Simulation summary

When Cs2VBr4F2 in C2/m is calculated with r²SCAN+U+rVV10, the avg. Bader charge (Cs) is 0.87 e, the avg. Bader charge (V) is 2.04 e, the avg. Bader charge (Br) is -0.61 e and the avg. Bader charge (F) is -0.66 e. We ran r²SCAN on Pt2Zn in Pnma and found that its color coordinate L* is 85, its CIELAB a* is -1, its CIELAB b* is 5 and its CIELAB chroma is 5. We ran r²SCAN on Sr2PdPt4Sn3 in P-4m2 and found that its ε″ (interband, 0.5 eV) is 76, its ε″ (interband, 0.75 eV) is 35, its ε″ (interband, 1 eV) is 25, its ε″ (interband, 1.25 eV) is 21, its ε″ (interband, 1.5 eV) is 17 and its ε″ (interband, 2 eV) is 13. When PbCo2SbO6 in R3 is calculated with r²SCAN+U, the average electron effective mass is 7.70 mₑ.